DFT results

Q: What does PBEsol give for WMoN (Imma)?
A: The density of states N(E) averaged over approximately EF ± 0.2 eV is 0.500 states/eV per atom, the orientationally averaged unscreened plasma frequency is 4.931 eV and the ρ × λ (directional average) is 10.07 10⁻¹⁶ Ω m².

Q: What does BLYP give for hexagonal PtSn?
A: The density of states N(E) averaged over approximately EF ± 0.2 eV is 0.470 states/eV per atom and the Fermi velocity averaged over the Fermi surface is 8.078 10⁵ m/s.

Q: What does r2SCAN+rVV10 give for Mo₄WRu₃ (P4/mmm) (at the lattice parameters of Ti₄WRu₃)?
A: The density of states N(E) averaged over approximately EF ± 0.2 eV is 1.573 states/eV per atom.

Q: What does vdW-DF-C09 give for LaYAuPd (F-43m) (on the lattice of LaYIrPd)?
A: The density of states N(E) averaged over approximately EF ± 0.2 eV is 0.806 states/eV per atom and the Fermi velocity averaged over the Fermi surface is 4.489 10⁵ m/s.

Q: What does TM give for RhZn (Pm-3m) (on the lattice of RhAl)?
A: The density of states N(E) averaged over approximately EF ± 0.2 eV is 0.673 states/eV per atom, the Fermi velocity averaged over the Fermi surface is 5.296 10⁵ m/s, the orientationally averaged unscreened plasma frequency is 7.149 eV and the ρ × λ (directional average) is 7.337 10⁻¹⁶ Ω m².

Q: What does optB88-vdW give for SnGe (I2₁2₁2₁)?
A: The density of states N(E) averaged over approximately EF ± 0.2 eV is 0.078 states/eV per atom.

Task: estimate the PBEsol result for AgCuIn4 (P4/mmm).
Answer: density of states N(E) averaged over approximately EF ± 0.2 eV 0.352 states/eV per atom, G_Hill 24.89 GPa, Hill-averaged Young's modulus 66.09 GPa, elastic stiffness c11 98.87 GPa, elastic stiffness c12 43.07 GPa and elastic stiffness c13 49.96 GPa

Q: What does HSE06 give for HfZrPd₂ (Pmmm) (at the lattice parameters of HfZrAu₂)?
A: The density of states N(E) averaged over approximately EF ± 0.2 eV is 0.764 states/eV per atom and the Fermi velocity averaged over the Fermi surface is 5.233 10⁵ m/s.

Q: What does rVV10 give for Co₂Al₅ (C2/m)?
A: The density of states N(E) averaged over approximately EF ± 0.2 eV is 0.383 states/eV per atom.

Task: estimate the LDA result for Cu₅Ge (R32) (+2.4% (0001) biaxial strain, out-of-plane dimension fixed).
Answer: density of states N(E) averaged over approximately EF ± 0.2 eV 0.289 states/eV per atom, strain energy Es 14.79 meV per atom and mean in-plane stress σ∥ (positive = tensile) 7.777 GPa

Task: estimate the r2SCAN result for Pt₃TeS₅ (Cm).
Answer: density of states N(E) averaged over approximately EF ± 0.2 eV 0.072 states/eV per atom

Task: estimate the r2SCAN result for orthorhombic platinum silicide (Pnma) (applied [010]–[100] shear of +4.5%).
Answer: density of states N(E) averaged over approximately EF ± 0.2 eV 0.231 states/eV per atom, strain energy Es 5.099 meV per atom and shear stress component 2.359 GPa